First-principles data

Crystal  Symmetry  Theory  QP energy gap at the vertex-corrected QSGW level [eV]  Lowest direct QP bandgap (QSGW incl. vertex correction) [eV]
RbKSn2O3  R-3m  QSGW with the vertex  3.03  3.03